First-principles data

## GeSeCl2(021) surface (Pna21, No. 33)
r²SCAN results
surface energy: 0.03 J/m2

## pyrite-type magnesium peroxide, neutral point defect V_{Mg}
r²SCAN results
change of the net moment by a vacancy: 2 μB

## CuMg23Mo7ReN32 (P1, No. 1)
r2SCANh results
calculated band gap with spin-orbit coupling: 2.03 eV
density: 3.94 g/cm³
energy above competing phases: 13 meV/atom

## Mg3Si2Te6 (P-31c, No. 163)
G0W0 with spin-orbit coupling results
calculated band gap: 2.35 eV